First-principles data

Calculations on the reaction N-H* + SiH4 → N-SiH3* + H2 on amorphous Si3N4 with surface densities of 4.3 NH2 and 4.3 NH per nm² (1.16 nm² periodic slab model) with r2SCAN+rVV10 (remark: its edge-sharing tetrahedra may be unusually reactive; one patch of a glass that a learned potential made; the slab has a lower form) yield a Si-N distance of the bond formed in the reaction, in the product geometry of 1.72 Å and a H-N distance of the bond formed in the reaction, in the product geometry of 1.01 Å.